Simulation summary

α-aluminium oxide, interstitial N atom, charge +1, spin 1, about C1 symmetry, nucleus: O with 4 Al at 1.85 to 2.00 Å, 2.34 Å from the atom with the most spin / r2SCAN on HSE06 geometries (remark: a lower, rearranged state exists; the ground state is unsure) / e²qQ/h for ¹⁷O 1.92 MHz / Voronoi spin population of the atom 0.049 electrons
zinc(II) oxide (ZnO), interstitial N atom, charge +2, spin 1/2, about Cs symmetry, nucleus: O with 4 Zn at 1.93 to 1.97 Å, 2.71 Å from the atom with the most spin, mean of 2 alike / PBEsol on HSE06 geometries (remark: this charge is never the stable one; the sign means little, as η is near 1) / e²qQ/h for ¹⁷O -1.84 MHz
monoclinic hafnium dioxide (P2₁/c), interstitial Au atom, charge 0, spin 1/2, about C1 symmetry, nucleus: O with 3 Hf at 2.03 to 2.16 Å, 2.71 Å from the atom with the most spin / r2SCAN on HSE06 geometries (remark: this charge is never the stable one) / e²qQ/h for ¹⁷O -0.81 MHz / Voronoi spin population of the atom 0.057 electrons
rutile titania (P4₂/mnm), Ti vacancy defect, charge 0, spin 1, about C1 symmetry, nucleus: O with 1 O at 1.21 Å, part of the defect and with the most spin / r2SCAN on HSE06 geometries (remark: the state is in doubt) / e²qQ/h for ¹⁷O -8.78 MHz / Voronoi spin population of the atom 1.023 electrons